First-principles data

With DFT-PBEsol, we obtain for Cu5Ga (space group Cmmm) a B0 of 157 GPa. With PET-OMat-S (machine-learned potential), we obtain for EuCa3Zn2 (space group P4mm) a second-order elastic constant C44 of 17.84 GPa, a ν (Hill average) of 0.207, a speed of sound (longitudinal, polycrystalline) of 3.507 km s⁻¹, a transverse acoustic velocity vT in polycrystalline form of 2.131 km s⁻¹ and a θD from elastic constants of 223.3 K. Calculations on sodium bisulfide (space group I4/m, tetragonal) ((001) in-plane biaxial strain of +2.4%, no out-of-plane cell relaxation) with PBE0 yield a theoretical minimum direct band gap of 4.631 eV. With HISS, we obtain for Cd3Mg2SSe4 (space group R3m) a conduction-band effective mass of 0.18 m_e.